DFT results

Crystal; System; Theory; Remark; Energy of the activated complex relative to the reactant in the gas phase [eV]
reaction Mo(CH2CHCH2)Cp(CO)2* → MoCp(CO)2* + CH2CHCH2* on Mo(110) precovered with 11.4 H per nm²; periodic surface cell of 1.75 square nanometres; RPBE//rev-vdW-DF2; "the path may rise further; only an estimate, as no saddle converged"; -0.04
the reaction HI* → H* + I* on Ru(0001) precovered with 5.9 I per nm²; 1.02 nm² cell; rev-vdW-DF2; "this method missed its lab check on clean surfaces' barriers; any barrier to entering the layer is left out; the saddle is mainly another motion than the bond's breaking"; -0.55